| Crystal | System | Functional | Remark | Total electron impact ionisation cross-section at 8 eV [Å²] | Total electron impact ionisation cross-section at 10 eV [Å²] | Total electron impact ionisation cross-section at 12 eV [Å²] | Total electron impact ionisation cross-section at 15 eV [Å²] | Total electron impact ionisation cross-section at 20 eV [Å²] | Total electron impact ionisation cross-section at 30 eV [Å²] |
|---|---|---|---|---|---|---|---|---|---|
| gaseous SnMe3(NC4H8) | name: trimethyl(pyrrolidino)tin | binary-encounter-Bethe (BEB) theory on G0W0 levels//ωB97X-D3(BJ) | not checked against measurements | 0.0180 | 0.412 | 1.47 | 4.50 | 11.0 | 20.0 |
| gaseous CoCp(vtms) | name: (cyclopentadienyl)(vinyltrimethylsilane)cobalt | binary-encounter-Bethe (BEB) theory on G0W0 levels//ωB97X-D3(BJ) | not checked against measurements | 0.0964 | 0.863 | 2.26 | 5.65 | 12.9 | 23.6 |
| gaseous Mo(CO)2(CNMe) | name: dicarbonyl(methyl isocyanide)molybdenum | binary-encounter-Bethe (BEB) theory on G0W0 levels//ωB97X-D3(BJ) | not checked against measurements | 0.628 | 1.99 | 3.18 | 5.40 | 9.74 | 15.6 |
| gaseous Fe(CO)4(OH2) | name: aquatetracarbonyliron | binary-encounter-Bethe (BEB) theory on G0W0 levels//ωB97X-D3(BJ) | not checked against measurements | 0.0816 | 0.605 | 1.20 | 2.05 | 5.20 | 10.9 |